Within DFT-PBEsol, neutral Te_i in CuO6SrTe in P312, No. 149 (27-atom cell) is found to have a N(E) within ~0.4 eV of EF of 0.178 states/eV per atom, a spin polarization P close to the Fermi level of -74.62 %, a total spin magnetic moment of the cell of 3 μB and a maximum spin magnetic moment on a single atom of 0.700 μB. Within r2SCAN+SOC, CuPb2 in Fm-3m (remark: doubtful) is found to have a N(E) within ~0.4 eV of EF of 0.523 states/eV per atom. Within DFT-HSE06, CaNRh in P4/mmm, No. 123 is found to have a N(E) within ~0.4 eV of EF of 0.274 states/eV per atom. Neutral V_In in In2MgZr9 in P4/mmm, No. 123 (24-atom cell) was studied in DFT-HSE06, where its N(E) within ~0.4 eV of EF equals 0.871 states/eV per atom. F_O (site 3 of 8) in NbO8Ti3 in Cm, No. 8 (1 in 24) was studied in DFT-HSE06, where its N(E) within ~0.4 eV of EF equals 0.301 states/eV per atom. Within SCAN, Na substituting for Ba in trigonal BaSi2 in P-3m1 (16.7% Na) is found to have a N(E) within ~0.4 eV of EF of 0.259 states/eV per atom. Within DFT-r2SCAN, a neutral Au vacancy (8-fold site) in Sr2Au3Ga4Bi in P-4m2 (30-atom cell) is found to have a N(E) within ~0.4 eV of EF of 0.340 states/eV per atom. Within DFT-HSE06, neutral Ga_Ge in GaGeIr2La in P4/nmm, No. 129 (30-atom cell) is found to have a N(E) within ~0.4 eV of EF of 0.448 states/eV per atom. Within HSE12s, neutral V_Sb (5-fold site) in Hf2Sb3Sn in P-4m2, No. 115 (24-atom cell) is found to have a N(E) within ~0.4 eV of EF of 0.278 states/eV per atom. Within DFT (LDA), AuInNi2 in Fm-3m, No. 225 is found to have a N(E) within ~0.4 eV of EF of 0.638 states/eV per atom. Within DFT-HSE06, Lu substituting for La (10-fold site) in La3Pt2 in R-3 (1 in 18) is found to have a N(E) within ~0.4 eV of EF of 0.780 states/eV per atom. AlCa2LaN in P4/mmm, No. 123 was studied in DFT (LDA), where its N(E) within ~0.4 eV of EF equals 0.814 states/eV per atom.